ordered InTe0.25Se0.5S0.25 in P3m1, point defect V(In)^0 (site 2 of 4), 32-atom supercell, referenced to the pure elements; vdW-DF2 (remark: doubtful: it includes the strain energy of another functional's geometry); formation energy 2.2 eV
F6 O4 Pb1 Zr3 in Fm-3m, point defect V(F)^0, 28-atom supercell, referenced to the pure elements; DFT (PBE) (remark: doubtful: it includes the strain energy of another functional's geometry); formation energy 5.9 eV
Al1 As1 Bi1 In1 in Pmm2, point defect In(Al)^0, 32-atom supercell, referenced to the pure elements; vdW-DF-cx (remark: doubtful: it includes the strain energy of another functional's geometry); formation energy 0.3 eV
As3 Ga2 In1 in P1, point defect V(Ga)^0 (site 3 of 4), 24-atom supercell, referenced to the pure elements; PET-OMat-S (machine-learned potential); formation energy 2.9 eV
Be1 C1 Ge1 Te1 in I212121, point defect V(Te)^0, (010) biaxial strain ε = +3% (indexed on the ordered crystal's axes), 32 atoms per cell, elemental reference states; DFT (LDA) (remark: doubtful: it includes the strain energy of another functional's geometry); formation energy 0.6 eV
Se4 Sn1 Ta1 in P2/m, point defect Sn(i)^0, 24-atom supercell, referenced to the pure elements; r2SCAN+rVV10 (remark: doubtful: it includes the strain energy of another functional's geometry); formation energy 0.9 eV
C1 N1 Nb1 Ta1 in Pm, point defect V(Ta)^0 (site 1 of 3), 24-atom supercell, referenced to the pure elements; RPBE (remark: doubtful: it includes the strain energy of another functional's geometry); formation energy 2.0 eV
H4 Li2 Pt1 in I4/mmm, point defect V(H)^0, 28-atom supercell, referenced to the pure elements; LAK (remark: doubtful: it includes the strain energy of another functional's geometry); formation energy 1.3 eV